Calculated properties

Q: What does r²SCAN+rVV10 give for C$_{21}$H$_{18}$O$_7$ (space group P1)?
A: The shear modulus is 5.5 GPa, the Young's modulus is 14.5 GPa, the Poisson ratio is 0.31, the density is 1.53 g/cm³, the hydrostatic bulk modulus is 11.5 GPa and the universal anisotropy index is 2.3.